Calculated properties

Q: What does LAK on r²SCAN geometries give for an O atom (bonded to 2 Ga and 2 Zn; 2.48 Å from the defect) at interstitial H (charge -1; as H on metal; nearest metals In at 2.1 Å, In at 2.1 Å, Zn at 2.7 Å, Ga at 2.7 Å and In at 2.7 Å) in amorphous InGaZnO4 (remark: such values missed their lab check; a learned potential made the glass; usually not the lowest form at this charge)?
A: The C_Q (e²qQ/h) of ¹⁷O is -3.35 MHz.